methyl-terminated OSG (SiCOH) with Me/Si ≈ 0.67 (Si27C18O45H54 cell), reaction Si-CH3 + HBr → Si-Br + CH4 of one molecule with one Si-CH3 bond, after reaction at a single typical site (originally: bond length 1.84 Å, attacked Si with 3 O and 1 C neighbors, departing C with 3 H and 1 Si at 110°, 112° and 112° to the bond)
functional: r2SCAN+rVV10
remark: the glass is a bond-switching model
distance between the attacked Si and the Br of the molecule: 2.20 Å